r²SCAN predicts that Ba3SrS4 (Pm-3m) has an energy of mixing from SrS and BaS in the Fm-3m structure of 26.58 meV/atom.